Computed values

r2SCAN+rVV10 run on P (space group Cmce), (010) cleavage, black-phosphorus-type structure, axes a < c < b, cut between atomic planes 3.22 Å apart finished: traction at a rigid opening displacement of 1.05 Å = 1.93 GPa, traction at a rigid opening displacement of 1.4 Å = 1.51 GPa, traction at a rigid opening displacement of 1.9 Å = 1.00 GPa, traction at a rigid opening displacement of 2.6 Å = 0.54 GPa, traction at a rigid opening displacement of 3.6 Å = 0.28 GPa
r2SCAN run on RhSi (space group P213), cleavage on the (100) plane, B20 structure, cut between atomic planes 1.43 Å apart, with Rh and Si outermost on both sides finished: traction at a rigid opening displacement of 0.15 Å = 15.5 GPa, traction at a rigid opening displacement of 0.3 Å = 22.8 GPa, traction at a rigid opening displacement of 0.45 Å = 25.1 GPa, traction at a rigid opening displacement of 0.6 Å = 24.5 GPa, traction at a rigid opening displacement of 0.8 Å = 21.4 GPa, traction at a rigid opening displacement of 1.05 Å = 16.5 GPa